DFT results

We ran harmonic transition-state theory on RPBE//rev-vdW-DF2 on the splitting of adsorbed NO into nitrogen and oxygen adatoms on the ruthenium/silicon-terminated (110) face of RuSi with the CsCl crystal structure and found that its log10(k_f/s⁻¹) at 200 °C is 0.8, its log10(k_f/s⁻¹) at 300 °C is 2.7, its log10(k_f/s⁻¹) at 400 °C is 4.1 and its log10 of the reverse rate coefficient in s⁻¹ per surface site at 300 °C, for unit coverages of the reacting species is -5.1.

We ran PBEsol ΔSCF on r2SCAN+rVV10 geometries on a C atom (in C2H5; bonded to 3 H and C) of reacted AlEt3 (split into C4H10Al (on O) and C2H5 (on Si)) on CH₃-functionalized a-SiO₂ with 4.1 Si-CH₃ sites per nm² (coverage 0.69 per nm²) (remark: its lab check passed, but had no case like this; one small patch, and a learned potential made the glass; other products may be lower) and found that its C 1s XPS peak position on a binding-energy scale zeroed at the adsorbate-free surface's vacuum level and calibrated with one measured line is 289.99 eV.